DFT results

According to DFT-r2SCAN, rhombohedral TlRbO2 in R3m (in the KTlO2 lattice) has an average nearest-neighbour interatomic distance of 2.410 Å and a ⟨d⟩ from the Rb site to its 6 NNs of 2.780 Å.
At the DFT-r2SCAN level, orthorhombic V2H in C222 (in the Ta2H lattice) shows an average nearest-neighbour interatomic distance of 1.987 Å and a ⟨d⟩ from the V site to its 2 NNs of 1.987 Å.
At the DFT-r2SCAN level, trigonal VWC2 in P31m (in the WTiC2 lattice) shows an average nearest-neighbour interatomic distance of 2.059 Å and a mean first-shell distance ⟨R⟩ for the V site of 2.120 Å.
At the DFT-r2SCAN level, SiGeO4 in P1 (+1% biaxial strain in the (100) plane, other dimensions held) shows an average nearest-neighbour interatomic distance of 1.652 Å, a shortest Ge–X distance (X in the first shell) of 1.728 Å and a distance from Ge to its farthest first-shell neighbor of 1.744 Å.